Computed values

At the HSE06 hybrid DFT level, (H2)_i in low-density a-InGaZnO4 (ρ = 5.24 g cm⁻³) (remark: a learned potential made the glass; not checked against measurements) shows a spread (1σ) over sites adjacent to voids in the lowest elementary-step barrier for H2 cleavage into one cation-bound H and a hydroxyl at charge 0 of 0.21 eV and a standard deviation of the lowest single-hop H2 migration barrier over void-adjacent sites in charge state 0 of 0.55 eV.
According to r2SCAN-D4//ωB97X-D3(BJ), gaseous RhCl2 (name: rhodium dichloride) (remark: the doublet is spin-contaminated, so the true gap may differ much) has an E_el(doublet) − E_el(quartet) of 0.25 eV.
According to PBE0-D3(BJ)//ωB97X-D3(BJ), the gas-phase dissociative electron attachment e⁻ + La(SiH3)Cl2 → LaCl2⁻ + SiH3 (remark: not checked against measurements) has a thermodynamic threshold (T = 0 K) of 1.20 eV.
According to collision-limit rate theory on PBE0-D3(BJ)//ωB97X-D3(BJ), the gas-phase reaction ScCl3 + CH3OH → Sc(CH3O)Cl2 + HCl (remark: the same calculation in ωB97M-V missed its lab check on rates; no saddle was found, and the real rate may be far lower; the pair may be trapped as a complex) has a log10 of an upper limit on the rate constant (cm³ molecule⁻¹ s⁻¹) at 100 °C in the high-pressure limit of -10.8, a log10 of an upper limit on the rate constant (cm³ molecule⁻¹ s⁻¹) at 200 °C in the high-pressure limit of -10.4, a log10 of an upper limit on the rate constant (cm³ molecule⁻¹ s⁻¹) at 300 °C in the high-pressure limit of -10.2 and a log10 of an upper limit on the rate constant (cm³ molecule⁻¹ s⁻¹) at 400 °C in the high-pressure limit of -10.0.
At the LDA on r2SCAN+rVV10 geometries level, Zr_Ti substitutional defect at the 180° DW on (100) in tetragonal BaTiO3 (with a and b clamped to SrTiO3, charge 0, defect at (0.5, 0.5, 0.5) of the non-polar parent's cell, one defect per 65 Å² of wall, wall moving held flat) (remark: not checked against measurements; may not be converged with the cell's length) shows an energy barrier for the domain wall to step through the defect in the easier direction of 0.205 eV, an E_b (wall step through the defect, harder direction) of 0.206 eV, an overall barrier to wall passage through the defect, lower-barrier direction of 0.377 eV, an overall DW propagation barrier across the defect site (harder direction) of 0.377 eV and an energy barrier for moving the defect-free domain wall over the same wall area of 0.350 eV.
According to HSE06 on r2SCAN geometries, an O atom (bonded to 1 Ga and 3 Zn at 1.88 to 2.11 Å) in amorphous Ga-Zn oxide (Ga:Zn = 1:5) (defect-free, quenched sample 2) (remark: such values missed their lab check; a learned potential made the glass) has a ¹⁷O NMR quadrupolar coupling parameter C_Q of 2.43 MHz.
According to r2SCAN+rVV10, polar orthorhombic (Pca21) ZrO2 with Sc on 12.5% of the cation sites and Nb on 12.5% of the cation sites (stress-free, one quasi-random Zr24Sc4Nb4O64 cell, lowest unconstrained path found for polarization reversal in 32 formula units) has a volume per cation at the transition state of 33.59 Å³ and a computed E_g (at the transition state) of 3.62 eV.
According to B3LYP-D4/C-PCM, the aqueous cleavage of the Si-N bond of Si(NHSiH3)2F-NHSiH3 (a cluster model of silicon nitride) by water (helped by HF) (3 further explicit waters, etchant at 1 mol/L, associative path) (remark: this method missed its lab check; ωB97M-V's Si-N barriers are far below those from measured etch rates) has an increase in Gibbs energy at 25 °C across the pair of points setting the barrier in ωB97M-V of 53.8 kJ/mol.